Computed values

gas-phase reaction GaCl(OH)2 → GaCl(OH) + OH by CCSD(T)//PBE0-D3(BJ) (remark: not checked against measurements) → bond dissociation energy at 298 K (as an enthalpy) 427.9 kJ/mol
reaction Ir(EtCp)(cod)(g) + 1/2 Si2Cl6(g) + 4 H2(g) → IrSi(s) + cyclo[C(CHCH3)CHCHCHCH](g) + 2 C2H4(g) + C2H2(g) + 2 CH4(g) + 3 HCl(g), cod: 1,5-cyclooctadiene by ωB97M(2) with measured sublimation enthalpies and rev-vdW-DF2's formation energy of the solid (remark: the same calculation in ωB97M-V missed its lab check) → reaction enthalpy at 298 K 3.89 eV
hydrogenated amorphous silicon nitride (a-SiN:H, 20 at.% H, Si44N62H26 supercell), reaction Si-H + NH3 → Si-NH2 + H2 of one molecule with one Si-H bond, single representative bond, r = 1.48 Å, attacked Si: r(Si-H) = 1.48 Å, r(Si-N) = 1.71/1.75/1.75 Å, leaving H: bound to 1 Si by PBE0-D3(BJ) on r²SCAN+rVV10 geometries (remark: not checked against measurements; the glass is a bond-switching model) → pre-reaction complex (PRC) formation energy from the free gas molecule and the empty glass host -0.19 eV
low-density a-InGaZnO4 (ρ = 5.24 g/cm³), O atom (bonded to 1 In, 2 Ga and 1 Zn; to 1 In, 1 Ga and 2 Zn without the defect; 3.51 Å from the defect) at interstitial H (charge -1; as a hydroxyl; nearest metals In at 2.6 Å, Zn at 2.6 Å, Ga at 3.0 Å, Ga at 3.0 Å and Ga at 3.1 Å) by HSE06 on r²SCAN geometries (remark: such values missed their lab check; a learned potential made the glass; metals trap two of the electrons, and in HSE06 such forms are almost never as stable as charge +1) → ¹⁷O quadrupole coupling C_Q (eQV_zz/h) -2.51 MHz
acac* + HCOOH* → Hacac* + HCOO* on Ru(10-11), Hacac: acetylacetone (enol), acac: acetylacetonate by r²SCAN+rVV10//rev-vdW-DF2 (remark: the same calculation in rev-vdW-DF2 missed its lab check) → activation energy relative to the separately adsorbed reactants 0.59 eV
hydroxylated wurtzite ZnO(0001) (5.6 bridging OH/nm²), Mo atom (in ClMoO2; bonded to 2 O and Cl, and to 2 O of the surface) of the adsorbed product of the step O-H* + MoO2Cl2 → O-MoO2Cl* + HCl, surface coverage 0.92 nm⁻² by r²SCAN ΔSCF on r²SCAN+rVV10 geometries (remark: its lab check passed, but had no case like this; the slab has an unscreened polarization field; the slab's own field lowers the top's lines by roughly 0.2 eV against the substrate's; its calibration, in a metal, may not carry over; the product may have lower forms; less sure, as electrons probably drifted into a level that the hole pulls down; functionals disagree widely; less sure for a transition metal in a compound) → Mo 3d5/2 core-electron binding energy (CEBE) from the adsorbate-free substrate's vacuum level on a scale anchored to one measured line 235.27 eV
isolated Co atom adsorbed at the B-type ledge of Al(111) (triangular microfacet geometry) by r²SCAN+rVV10 (remark: this method missed its lab check on metal adatoms; one such structure, met by chance) → adsorption energy relative to the gas-phase atom after incorporation into or restructuring of the surface -4.863 eV
interstitial H near the interface of amorphous Al2O3 on amorphous InGaZn4O7, 3.9 Å into the amorphous InGaZn4O7 from interface 2, bonded to 1 O at charge +1, bonded to 1 In + 1 Zn at charge -1, Fermi level at the VBM of amorphous InGaZn4O7, against H2 molecules by HSE06 (remark: one site in one model; its depth differs with its charge; not checked against measurements) → E^f (q = -1) 3.54 eV
intermediate of the gas-phase ligand exchange Rh(CH2CHCHCH2)Cp + AlH3 → RhH(CH2CHCHCH2) + AlH2Cp, total spin 0, having both the existing and the new bonds by ωB97M-V//ωB97X-D3(BJ) (remark: not checked against measurements) → enthalpy change from the free reactants at 298 K -77.6 kJ/mol
the gas-phase dissociative ionization e⁻ + SeCl(NMe2) → Se(NMe2)⁺ + Cl + 2 e⁻ by r²SCAN-D4//ωB97X-D3(BJ) (remark: not checked against measurements) → 0 K thermochemical threshold energy 10.35 eV
gaseous Pt(OH), name: hydroxoplatinum by r²SCAN-D4//ωB97X-D3(BJ) (remark: not checked against measurements) → IE_v 9.38 eV, adiabatic ionization potential 9.31 eV, E(neutral) − E(anion) with both at the neutral equilibrium geometry 1.74 eV, adiabatic EA 1.76 eV, anion vertical detachment energy 1.82 eV
Si:HfO2, tetragonal P42/nmc, 6.25% cation-site substitution, dopants ordered into adjacent cation planes in turn perpendicular to the polar-phase c axis, relaxed lattice, Hf30Si2O64 simulation cell by r²SCAN+rVV10 (remark: not checked against measurements; the tetragonal cell is distorted, and is tetragonal only on average; the cell is held, and may deform if free) → ⟨ε_∞⟩ 4.64
hydrogen-free silicon oxycarbide glass with 9 atomic percent carbon (simulated as Si42C10O64), reaction Si-C + HF → Si-F + H-C of one molecule with one Si-C bond, at a representative 1.89 Å Si–C bond, with the attacked Si coordinated by 3 O and 1 C, and the leaving C by 4 Si at 107°, 114° and 117° to that bond by PBE0-D3(BJ) on r²SCAN+rVV10 geometries (remark: the glass is a bond-switching model) → computed Γ-point band gap of the cell before the molecule is introduced 7.16 eV, computed E_g(Γ) of the cell in the reactant complex 7.17 eV, computed E_g (Γ point, TS) 7.14 eV, computed cell bandgap at the Γ point after the reaction 7.26 eV
N(CH3)2* + NH2* formation from (CH3)2NNH2* on the (10-11) plane of ε-TaN with a terminating N layer by rev-vdW-DF2 → N–N separation in the transition state of the bond undergoing scission 1.76 Å, imaginary frequency of the transition state (magnitude, rigid slab) 624 cm⁻¹, net charge on the adsorbate at the saddle point (Bader partitioning) -0.17 e, ZPVE correction to the forward barrier height -0.09 eV
a-InGaZnO (In:Ga:Zn = 5:1:3), In atom (bonded to 6 O at 2.11 to 2.33 Å), non-defective cell, melt-quench realization 4 by HSE06 on r²SCAN geometries (remark: such values missed their lab check, which had only other elements; a learned potential made the glass) → ¹¹⁵In quadrupolar coupling constant C_Q 231 MHz
surface reaction CCCCC_ads → CCCC_ads + C_ads over Ir(211) by non-spin-polarized r²SCAN+rVV10//rev-vdW-DF2 (remark: the same calculation in rev-vdW-DF2 missed its lab check; these minima needn't be the lowest) → E_a,fwd (from the adjacent pre-TS minimum) 0.738 eV, barrier of the reverse reaction from the nearest minimum on the product side of the transition state 1.087 eV
atomic O adsorbed on hydroxylated monoclinic ZrO2(-111), with 2.3 terminal OH, 2.3 bridging OH and 2.3 H2O per nm², coverage of 0.75 nm⁻² by RPBE-D3//r²SCAN+rVV10 (remark: not checked against measurements) → adsorption energy, negative when adsorption is favourable -2.36 eV, adsorption energy per half O2 molecule consumed, free O2 as reference 0.53 eV
amorphous Si3N4 surface terminated with 4.3 NH2 and 4.3 NH per nm², etch step (*N)3Si(NH2) + HF(g) + HF(g) → (*N)2SiF(NH2) + *NH + HF(g) (HF breaking the Si-N back bond, with a second HF as the proton's relay), at the Si atom initially coordinated to four N atoms at 1.72, 1.75, 1.77 and 1.77 Å, breaking the 1.77 Å bond, 1.16 nm² supercell by r²SCAN+rVV10 (remark: not checked against measurements; its edge-sharing tetrahedra may be unusually reactive; one patch of a glass that a learned potential made; one site of one small amorphous model; the surface is metastable, as it has a lower form) → ΔE_rxn with reactants and products at infinite separation -1.23 eV
one Al adatom on free-standing monolayer h-BN carrying a single Stone-Wales defect, where the adatom comes to rest from above, 2D periodic sheet model with 72 atoms by r²SCAN+rVV10 (remark: the atom heals the defect) → HOMO energy relative to the vacuum level on the atom's side -4.88 eV, LUMO energy relative to the vacuum level on the atom's side -2.77 eV
polar orthorhombic (Pca21) HfO2 with Tb on 12.5% of the cation sites and compensating vacancies on 3.12% of the O sites, zero pressure, one Hf28Tb4O62 SQS by HSE06 → tr(ε^S)/3 (static, relative) 21.8, static dielectric constant along the long a axis at fixed strain 18.9, static dielectric tensor component ε_22 at constant strain 22.1, ε_cc(0) at fixed strain, c being the polar axis 24.3
a-InGaZnO (In:Ga:Zn = 2:3:1), H atom (neighbours Ga at 1.61 Å (which has 3 O), In at 2.08 Å (5 O); nearest O at 2.65 and 2.67 Å) at an O vacancy holding one H (charge 0; as H on metal; the missing O was bonded to 2 In, 1 Ga and 1 Zn; nearest metals In at 1.9 Å, In at 2.0 Å, In at 2.6 Å, In at 2.8 Å and Ga at 3.4 Å) by r2SCAN (remark: not checked against measurements; a learned potential made the glass; this form is never the stable one in HSE06) → ¹H isotropic hyperfine coupling constant 11.1 MHz, ¹H hyperfine coupling tensor principal component (smallest in magnitude) 9.7 MHz, intermediate-magnitude principal value of the ¹H hyperfine tensor 10.3 MHz, largest-magnitude principal value of the ¹H hyperfine tensor 13.2 MHz
Si2H6 adsorbed on the (110) facet of tetragonal-phase MoSi2 terminated by molybdenum and silicon by rev-vdW-DF2 (remark: this method missed its lab check; an adsorbate has partly split) → surface binding energy of the adsorbate, E_b (negative if bound) -2.16 eV, formation energy with SiH4(g) and H2(g) as reference states -2.05 eV
isolated Cs atom on defective free-standing ML 1T-PtSe2 (one V_Se, upper Se sublayer) by rev-vdW-DF2 on r²SCAN+rVV10 geometries (remark: not checked against measurements) → through-layer migration barrier for an atom landing on the upper face, relative to its landing site 5.05 eV, activation energy for passing through the sheet from below, starting from the landing site 4.56 eV
amorphous indium gallium oxide with an atomic In:Ga ratio of 3:1, O atom (bonded to 1 In and 2 Ga; 2.29 Å from the defect) at interstitial H (charge -1; as H on metal; nearest metals In at 1.8 Å, In at 1.9 Å, Ga at 2.8 Å, Ga at 3.0 Å and Ga at 3.7 Å) by r2SCAN (remark: not checked against measurements; a learned potential made the glass; usually not the lowest form at this charge; without the cell's charged background, about 0.2 eV higher per unit of positive charge; with the core hole its sign may differ) → initial-state ΔBE(O 1s) vs. the O mean in the defect-free film -0.75 eV, initial-state O 1s core-level shift (CLS) from the same atom's binding energy in the pristine structure -0.10 eV
gas-phase dissociative electron attachment e⁻ + GaH2(NHMe) → GaH(NHMe)⁻ + H by CCSD(T)//ωB97X-D3(BJ) (remark: not checked against measurements) → 0 K thermochemical threshold energy 2.24 eV
SiH3CH3 adsorbed on Si-terminated NiSi2(111) by optB88-vdW//rev-vdW-DF2 (remark: the same calculation in rev-vdW-DF2 missed its lab check on binding energies) → ΔG_ads (harmonic approximation, 200 °C, 10 Pa) 0.71 eV, ΔG_ads (harmonic approximation, 300 °C, 10 Pa) 0.91 eV, ΔG_ads (harmonic approximation, 400 °C, 10 Pa) 1.11 eV
IrO2 (P42/mnm), Ru migration by the vacancy mechanism, on Ir's site, paired with a vacancy of Ir, rich limits set by the pure elements or spontaneous vacancies, ignoring other compounds by PBEsol on r²SCAN geometries (remark: the same calculation in r2SCAN missed its lab check; a lower path may be missing; diffusion in real samples may be far faster) → Q with thermal equilibrium vacancies (Ir-rich limit) 7.46 eV, Q with thermal equilibrium vacancies (O-rich limit) 4.81 eV
bare Mo(110), reaction Mo(CO)6 → Mo(CO)5* + CO* at a full inhibitor layer of methanesulfonic acid (bound by MeSO3H → CH3SO3* + ½ H2; 5.9 per nm²), less one molecule per cell,, 1.54 nm² cell, gas at 10 Pa by transition-state theory on rev-vdW-DF2//r²SCAN+rVV10 (remark: not checked against measurements; a by-product's leaving isn't counted; an unconfirmed saddle; the product can fall back, so it assumes a further step that takes 1 s; the reference layer relaxed to a lower form; with estimated vibrations) → log10 of net reaction events per site per second at 150 °C, disregarding competing reactions -18.5, log10 of net reaction events per site per second at 250 °C, disregarding competing reactions -17.9, log10 of net reaction events per site per second at 350 °C, disregarding competing reactions -17.4
HF2⁻-mediated Si–Ge bond scission in the SiGe model cluster SiF3-GeH3 in water, 3 additional explicit water molecules, 1 M etchant, associative mechanism by ωB97M-V/C-PCM//B3LYP-D4 (remark: this method missed its lab check; a structure keeps a stray imaginary mode) → ΔG of the product complex vs. separated reactants (25 °C) -141.2 kJ/mol
H-decorated B_Si near the (001) Si–SiO2 interface, depth in Si = 3.7 Å, relative to interface 1 by HISS (remark: one site in one model; not checked against measurements) → ΔE_pass (molecular H2 reference, E_F at Si midgap, negative if exothermic) 0.30 eV
amorphous MoO3 with 4.1 OH per nm² (a model of molybdenum's native oxide), bis(tert-butylimido)bis(dimethylamido)molybdenum adsorbed, 1.46 nm² cell by r²SCAN+rVV10 (remark: an electron probably moves on adsorption; one patch of a glass that a learned potential made; the adsorbed molecule is an ion) → d(Mo_ads–O_surf), shortest 2.93 Å, largest relative Mo–N bond length change (elongation) in the adsorbed molecule 7 %, Bader charge of the adsorbate 0.98 e
Al(CH3)Cl adsorbed on the Al/Ni-terminated NiAl(110) surface by rev-vdW-DF2 → q_Bader(ads) 0.32 e, adsorption-induced work function shift Δφ for a surface area of 0.94 nm² per adsorbate -0.05 eV, ω_max of the adsorbate (harmonic) 3011 cm⁻¹